First-principles data

Sc$_2$InN$_3$ (space group C2/m), +2.4% biaxial strain parallel to (001), zero out-of-plane strain | PBE | mean distance to the nearest neighbour 2.271 Å | shortest distance from In to its first shell of neighbours 2.326 Å | longest distance from In to its first shell of neighbours 2.392 Å
Ge$_2$S$_2$TeSe, 2D sheet, -0.8% in-plane biaxial strain | LDA | mean distance to the nearest neighbour 2.446 Å | height between the outermost atoms 3.298 Å | shortest distance from Ge to its first shell of neighbours 2.343 Å | longest distance from Ge to its first shell of neighbours 2.722 Å
HfTiN2 (space group Pmmn), -3% biaxial strain in the (001) plane, other dimensions held | PBE | mean distance to the nearest neighbour 2.121 Å | shortest distance from N to its first shell of neighbours 2.098 Å | longest distance from N to its first shell of neighbours 2.246 Å
PbAs$_2$Se$_2$Te$_2$ (space group R$\bar{3}$m), in the unit cell of PbAs$_2$S$_2$Te$_2$ | rVV10 | mean distance to the nearest neighbour 2.880 Å | mean distance from the Se site to its 6 nearest neighbours 2.960 Å
HfTi$_2$C$_3$ (space group C2/m), +2% axial strain along [100] at fixed cross-section | PBE | mean distance to the nearest neighbour 2.200 Å | shortest distance from Ti to its first shell of neighbours 2.157 Å | longest distance from Ti to its first shell of neighbours 2.252 Å
MnCdO$_2$ (space group P4/mmm), in the unit cell of MgCdO$_2$ | PBE | mean distance to the nearest neighbour 2.290 Å | mean distance from the Mn site to its 6 nearest neighbours 2.291 Å
Hg$_4$PTe$_2$Br (space group Pmm2), in the unit cell of Cd$_4$PTe$_2$Br | PBE | mean distance to the nearest neighbour 2.646 Å | mean distance from the Hg site to its first shell of neighbours 2.674 Å
alpha-SnCN$_2$H$_5$I$_3$ (space group Amm2), +3% axial strain along [010] at fixed cross-section | r2SCAN | mean distance to the nearest neighbour 1.692 Å | shortest distance from Sn to its first shell of neighbours 2.964 Å | longest distance from Sn to its first shell of neighbours 3.905 Å
CrMoN2 (space group R-3m), on the lattice of TiMoN2 | PBEsol | mean distance to the nearest neighbour 2.095 Å | mean distance from the Cr site to its 6 nearest neighbours 2.066 Å
ordered Ge$_{0.2}$Si$_{0.8}$C (space group Cm), +3% axial strain along [010] at fixed cross-section | PBE | mean distance to the nearest neighbour 1.910 Å | shortest distance from Si to its first shell of neighbours 1.890 Å | longest distance from Si to its first shell of neighbours 1.941 Å
CrTe$_2$, 2D sheet, uniaxial strain of +1.6% parallel to the shortest primitive vector | PBEsol | mean distance to the nearest neighbour 2.654 Å | height between the outermost atoms 3.279 Å | shortest distance from Te to its first shell of neighbours 2.654 Å | longest distance from Te to its first shell of neighbours 2.665 Å | transverse strain in the plane -0.571 %
CdSnSSe (space group R3m), in the unit cell of PbSnSSe | PBEsol | mean distance to the nearest neighbour 2.752 Å | mean distance from the Cd site to its 6 nearest neighbours 2.913 Å
CdZnSSe (space group P-6m2), on the lattice of PbZnSSe | rev-vdW-DF2 | mean distance to the nearest neighbour 2.428 Å | mean distance from the Cd site to its 3 nearest neighbours 2.447 Å
In$_5$AlSb$_6$ (space group Cm), in the unit cell of Ga$_5$AlSb$_6$ | PBEsol | mean distance to the nearest neighbour 2.640 Å | mean distance from the In site to its 4 nearest neighbours 2.691 Å
PbGeSe2Te, sheet, on the lattice of PbSnSe2Te | rVV10 | mean distance to the nearest neighbour 2.843 Å | height between the outermost atoms 7.235 Å | mean distance from the Ge site to its 6 nearest neighbours 2.862 Å
ZrNiCu (space group P$\bar{6}$2m), +1.5% axial strain along [1$\bar{1}$00] at fixed cross-section | PBE | mean distance to the nearest neighbour 2.556 Å | shortest distance from Zr to its first shell of neighbours 2.688 Å | longest distance from Zr to its first shell of neighbours 2.955 Å
PbZnSeTe (space group Pmm2), in the unit cell of CdZnSeTe | PBE+D3(BJ) | mean distance to the nearest neighbour 2.829 Å | mean distance from the Pb site to its 8 nearest neighbours 3.004 Å
Sr$_2$TiSnO$_6$ (space group I4/m), +1.6% axial strain along [100] at fixed cross-section | PBEsol | mean distance to the nearest neighbour 2.097 Å | shortest distance from Ti to its first shell of neighbours 1.954 Å | longest distance from Ti to its first shell of neighbours 1.967 Å
Sn$_2$Ge$_5$Si$_5$ (space group P3m1), +3% axial strain along [11$\bar{2}$0] at fixed cross-section | PBE | mean distance to the nearest neighbour 2.477 Å | shortest distance from Si to its first shell of neighbours 2.362 Å | longest distance from Si to its first shell of neighbours 2.635 Å
HfSnS$_4$ (space group P$\bar{3}$m1), +2.4% biaxial strain parallel to (0001), zero out-of-plane strain | PBE+D3(BJ) | mean distance to the nearest neighbour 2.584 Å | shortest distance from Sn to its first shell of neighbours 2.599 Å | longest distance from Sn to its first shell of neighbours 2.599 Å
ordered Hf$_{0.5}$Ti$_{0.5}$O$_2$ (space group Pmmm), +2% biaxial strain parallel to (001), zero out-of-plane strain | r2SCAN | mean distance to the nearest neighbour 2.030 Å | shortest distance from Ti to its first shell of neighbours 2.015 Å | longest distance from Ti to its first shell of neighbours 2.053 Å
CaCdOTe (space group Cmcm), in the unit cell of SrCdOTe | rev-vdW-DF2 | mean distance to the nearest neighbour 2.500 Å | mean distance from the Ca site to its 4 nearest neighbours 2.887 Å
Zn$_2$As$_3$I (space group C2/c), in the unit cell of Hg$_2$As$_3$I | PBE | mean distance to the nearest neighbour 2.618 Å | mean distance from the Zn site to its 2 nearest neighbours 2.680 Å
As, 2D sheet, in-plane uniaxial ε = +3%, ⊥ shortest lattice translation, other dimensions kept constant | PBEsol | mean distance to the nearest neighbour 2.458 Å | height between the outermost atoms 2.391 Å | shortest distance from As to its first shell of neighbours 2.458 Å | longest distance from As to its first shell of neighbours 2.510 Å
Mn3IrAl3Sn (space group P-6m2), -2.4% biaxial strain in the (0001) plane, other dimensions held | PBE | mean distance to the nearest neighbour 2.601 Å | shortest distance from Ir to its first shell of neighbours 2.628 Å | longest distance from Ir to its first shell of neighbours 2.738 Å
Ba$_2$MnSnO$_6$ (space group P$\bar{3}$m1), +1% axial strain along [0001] at fixed cross-section | PBE | mean distance to the nearest neighbour 2.140 Å | shortest distance from Sn to its first shell of neighbours 2.113 Å | longest distance from Sn to its first shell of neighbours 2.113 Å
Ti$_2$Nb$_2$VN$_5$ (space group I4mm), +2% biaxial strain parallel to (100), zero out-of-plane strain | PBEsol | mean distance to the nearest neighbour 2.113 Å | shortest distance from Nb to its first shell of neighbours 2.093 Å | longest distance from Nb to its first shell of neighbours 2.269 Å
Pd$_2$Ni$_6$GeSi$_7$ (space group Pm), -2.25% axial strain along [010] at fixed cross-section | PBEsol | mean distance to the nearest neighbour 2.294 Å | shortest distance from Ni to its first shell of neighbours 2.227 Å | longest distance from Ni to its first shell of neighbours 2.833 Å
MnGa6 (space group Cmcm), on the lattice of MnAl6 | PBEsol | mean distance to the nearest neighbour 2.487 Å | mean distance from the Ga site to its 11 nearest neighbours 2.769 Å
ZrHf3N4 (space group R-3m), on the lattice of ZrTi3N4 | PBE | mean distance to the nearest neighbour 2.162 Å | mean distance from the Hf site to its 6 nearest neighbours 2.162 Å
SnZnSeTe (space group Pm), -3% biaxial strain parallel to (001), zero out-of-plane strain | r2SCAN | mean distance to the nearest neighbour 2.526 Å | shortest distance from Zn to its first shell of neighbours 2.379 Å | longest distance from Zn to its first shell of neighbours 2.564 Å
Fe5Pt2Ni4Ag (space group Pmm2), +0.75% shear strain between [010] and [001] | PBEsol | mean distance to the nearest neighbour 2.543 Å | shortest distance from Ni to its first shell of neighbours 2.529 Å | longest distance from Ni to its first shell of neighbours 2.612 Å